First-principles data

W(110), with half a layer of O in threefold hollows (2×1), C atom (in C2H6N; bonded to 3 H and N; one of 2 alike) of the adsorbed product of the step Ti(NMe2)4 → Ti(NMe2)3* + NMe2*, coverage 0.88 per nm² by r²SCAN+rVV10 (remark: the product may have lower forms) → minimum C–H bond length 1.09 Å, longest C-H bond distance 1.10 Å, bond length d(C-N) 1.48 Å, vertical position with respect to the top non-H surface atom prior to adsorption 1.7 Å